Q: What does DFT-PBEsol give for FeNiB₂ (space group Pmn2₁)?
A: The density of states within about 0.4 eV of the Fermi level is 0.489 states/eV per atom.

Task: estimate the DFT-r2SCAN result for scandium substituting for hafnium (6-fold site) in Hf₃Ge₂ (space group P4/mbm) (site fraction 1/18).
Answer: density of states within about 0.4 eV of the Fermi level 0.592 states/eV per atom

Q: What does DFT-PBE give for a neutral titanium-site vacancy (site 3 of 3) in ZrTi₃Si₄ (space group Pm) (calculated in a cell of 32 atoms)?
A: The density of states within about 0.4 eV of the Fermi level is 0.462 states/eV per atom.

Q: What does DFT-PBEsol give for AlCu (space group P-1)?
A: The density of states within about 0.4 eV of the Fermi level is 0.217 states/eV per atom.

Q: What does DFT-PBEsol give for sulfur substituting for antimony (next to 4 Ga) in In₂Ga₂PSb₃ (space group R3m) (16.7% S doping)?
A: The density of states within about 0.4 eV of the Fermi level is 0.133 states/eV per atom.

Task: estimate the PBE+D3(BJ) result for neutral antisite sulfur on the selenium sublattice in TaWS₂Se₂ (space group P-6m2) (calculated in a cell of 24 atoms).
Answer: density of states within about 0.4 eV of the Fermi level 0.354 states/eV per atom

Task: estimate the RPBE result for CdI2-type PdTe₂ (biaxially strained by -1% in the (0001) plane).
Answer: density of states within about 0.4 eV of the Fermi level 0.475 states/eV per atom

Task: estimate the r²SCAN+rVV10+SOC result for Ta2NbC3 (space group P-3m1).
Answer: density of states within about 0.4 eV of the Fermi level 0.307 states/eV per atom

Task: estimate the revPBE+D3(BJ) result for CdGeAs₂ (space group Amm2) (remark: doubtful: the average over energy may be far from the value at the Fermi level itself, and can even change the other way).
Answer: density of states within about 0.4 eV of the Fermi level 0.286 states/eV per atom

Task: estimate the DFT-PBEsol result for nitrogen substituting for carbon (next to 3 Nb and 2 Ta) in TaNbC₂ (space group P-6) (16.7% N doping) (remark: doubtful: the cell's symmetry or starting geometry may have kept it from a lower structure).
Answer: density of states within about 0.4 eV of the Fermi level 0.503 states/eV per atom

Task: estimate the DFT-PBE result for fcc Ca.
Answer: density of states within about 0.4 eV of the Fermi level 1.171 states/eV per atom, shear modulus (Hill average) 8.94 GPa, Young's modulus (Hill average) 22.89 GPa, elastic constant C11 22.78 GPa, elastic constant C12 14.60 GPa and elastic constant C44 14.99 GPa
In experiments on it, the shear modulus is 7.35 GPa, the Young's modulus is 21 GPa (fcc), the C11 is 27 GPa, the C12 is 18 GPa and the C44 is 16.3 GPa (fcc, single crystal, 295 K).

Q: What does DFT-r2SCAN give for WTiO₄ (space group Pnc2)?
A: The density of states within about 0.4 eV of the Fermi level is 0.632 states/eV per atom.

Q: What does DFT-PBE give for Ba₂Ti₆O₁₃ (space group C2/m) (remark: doubtful)?
A: The density of states within about 0.4 eV of the Fermi level is 0.282 states/eV per atom.

Q: What does PBE+U give for HfNb₃O₈ (space group Pmmm)?
A: The density of states within about 0.4 eV of the Fermi level is 0.446 states/eV per atom.

Q: What does DFT-r2SCAN give for Ni₄AuCuSn₂ (space group R-3m)?
A: The density of states within about 0.4 eV of the Fermi level is 0.510 states/eV per atom.

Task: estimate the revPBE result for BaSrGa₃Al (space group P3m1).
Answer: density of states within about 0.4 eV of the Fermi level 0.557 states/eV per atom

Q: What does DFT-r2SCAN give for lead substituting for platinum in PtNiGeSi (space group Pmn2₁) (site fraction 1/8)?
A: The density of states within about 0.4 eV of the Fermi level is 0.333 states/eV per atom.

Task: estimate the DFT-PBE result for a neutral boron-site vacancy in BAlAsSb (space group Pmm2) (calculated in a cell of 32 atoms).
Answer: density of states within about 0.4 eV of the Fermi level 0.201 states/eV per atom

Task: estimate the DFT-PBEsol result for C substituting for N (next to 6 Zr) in Zr2NbN3 (space group P-3m1) (1 in 12).
Answer: density of states within about 0.4 eV of the Fermi level 0.346 states/eV per atom

Task: estimate the DFT-r2SCAN result for Cu₇Ni₅Al₄ (space group P-43m).
Answer: density of states within about 0.4 eV of the Fermi level 0.412 states/eV per atom and energy of mixing from Cu3Al and Ni3Al in the Fm-3m structure -40.53 meV/atom

Task: estimate the DFT-PBE result for CoNiSi₂ (space group P2₁).
Answer: density of states within about 0.4 eV of the Fermi level 0.377 states/eV per atom

Q: What does DFT-r2SCAN give for germanium substituting for gallium in GaBSb₂ (space group R3m) (25% Ge doping)?
A: The density of states within about 0.4 eV of the Fermi level is 0.188 states/eV per atom.

Task: estimate the DFT-r2SCAN result for a free-standing 2D crystal of FeSe (remark: doubtful).
Answer: density of states within about 0.4 eV of the Fermi level 0.703 states/eV per atom

Q: What does DFT-r2SCAN give for Ac₃In (space group P6₃/mmc)?
A: The density of states within about 0.4 eV of the Fermi level is 1.067 states/eV per atom.

Q: What does DFT-PBE give for copper substituting for nickel in MnFe₃Ni₂ (space group P4/mmm) (12.5% Cu doping) (remark: doubtful)?
A: The density of states within about 0.4 eV of the Fermi level is 0.942 states/eV per atom, the spin polarisation near the Fermi level is -10.91 %, the net spin moment of the cell is 24.87 μB and the largest spin moment on one atom is 2.633 μB.

Q: What does revPBE give for breithauptite (NiSb) (space group P6₃/mmc)?
A: The density of states within about 0.4 eV of the Fermi level is 0.577 states/eV per atom.

Q: What does DFT-PBEsol give for a neutral aluminum-site vacancy in MgCu2-type ScAl₂ (calculated in a cell of 24 atoms) (remark: doubtful)?
A: The density of states within about 0.4 eV of the Fermi level is 0.706 states/eV per atom.

Task: estimate the DFT-PBEsol result for manganese substituting for tin in NbSnS₂ (space group P6₃/mmc) (site fraction 1/8).
Answer: density of states within about 0.4 eV of the Fermi level 0.334 states/eV per atom, spin polarisation near the Fermi level 1.48 %, net spin moment of the cell 4.122 μB and largest spin moment on one atom 4.022 μB

Task: estimate the DFT (LDA) result for MoSi₃C₄ (space group P3m1).
Answer: density of states within about 0.4 eV of the Fermi level 0.236 states/eV per atom

Task: estimate the revTPSS result for tin substituting for silicon (9-fold site) in TiPdSi₂ (space group P2₁/m) (6.25% Sn doping).
Answer: density of states within about 0.4 eV of the Fermi level 0.460 states/eV per atom

Task: estimate the DFT-PBE result for a neutral yttrium interstitial in YSe (space group I4/mmm) (biaxial ε∥ = -2% on (001), 32 atoms/cell).
Answer: density of states within about 0.4 eV of the Fermi level 0.493 states/eV per atom

Q: What does DFT-PBEsol give for silicon substituting for germanium in ThRu₂Ge₂ (space group I4/mmm) (site fraction 1/10)?
A: The density of states within about 0.4 eV of the Fermi level is 0.486 states/eV per atom.